Simulation summary

Within r2SCAN, Co3PdH in Pm-3m is found to have a magnetization M of 1.12 Bohr magnetons per atom.

Within r2SCAN, Mn3C in Pnma (remark: the magnetic order is undecided) is found to have a magnetization M of 0.67 Bohr magnetons per atom.

GdMg2P2 in P-3m1 was studied in r2SCAN, where its magnetization M equals 0.00 Bohr magnetons per atom.

orthorhombic Ag2K4Te3 in Cmcm, orthorhombic was studied in r2SCAN, where its magnetization M equals 0.00 Bohr magnetons per atom.

Sr2GaTaO6 in R-3 was studied in r2SCAN, where its magnetization M equals 0.00 Bohr magnetons per atom.

CuFeCl4 in P-42c was studied in r2SCAN, where its magnetization M equals 0.00 Bohr magnetons per atom.

rhombohedral GaRh3Ca2 in R-3m, rhombohedral was studied in r2SCAN, where its magnetization M equals 0.00 Bohr magnetons per atom.

Within HSEsol, RaAl2Se4 in C2 is found to have a magnetization M of 0.00 Bohr magnetons per atom.